First-principles data

amorphous InGaZnO<sub>4</sub> (a-InGaZnO<sub>4</sub>), O atom (bonded to 1 In, 1 Ga and 1 Zn; to 2 In, 1 Ga and 1 Zn without the defect; 2.99 Å from the defect) at interstitial H (charge -1; as a hydroxyl; nearest metals Ga at 2.3 Å, Ga at 2.5 Å, Zn at 2.8 Å, In at 2.9 Å and In at 3.0 Å) by LAK on r2SCAN geometries (remark: such values missed their lab check; a learned potential made the glass; it may ionize in a larger cell; metals trap two of the electrons, and in HSE06 such forms are almost never as stable as charge +1; includes a lasting rearrangement of the glass) -> ¹⁷O C_Q 4.45 MHz